Calculated properties

crystal & case & theory & remark & result \\
\hline
CO₂* → CO* + O* on Mo(110) precovered with 10.7 O/nm² & simulation cell of 1.12 nm² in the surface plane & harmonic transition-state theory on RPBE//rev-vdW-DF2 & the layer has a lower arrangement that the search missed & 300 °C reverse rate constant per site at unit coverages, log10(k/s⁻¹) -6.2 \\
the reaction SiBr2Cl2* → SiBr2Cl* + Cl* on Si-terminated C49-TiSi2(021) (axes a < c < b) & - & harmonic transition-state theory on RPBE//rev-vdW-DF2 & - & 300 °C reverse rate constant per site at unit coverages, log10(k/s⁻¹) -1.2; log10 of the reaction probability per incident gas molecule at 300 °C -14.7 \\
N₂_ad → 2 N_ad on Ru(0001) with a preadsorbed O layer of 11.8 atoms nm⁻² & simulation cell of 1.02 nm² in the surface plane & harmonic transition-state theory on RPBE//rev-vdW-DF2 & - & 300 °C reverse rate constant per site at unit coverages, log10(k/s⁻¹) -9.7; decadic logarithm of the reactive sticking coefficient at 300 °C in the absence of blocking by the layer -36.2 \\
BHF₂(ads) → BF₂(ads) + H(ads) on the Rh(111) surface & - & harmonic transition-state theory on optB88-vdW//rev-vdW-DF2 & the same calculation in rev-vdW-DF2 missed its lab check on barriers; no saddle, as the path falls straight to the products; a reactant or product has no intact minimum & 300 °C reverse rate constant per site at unit coverages, log10(k/s⁻¹) 6.3 \\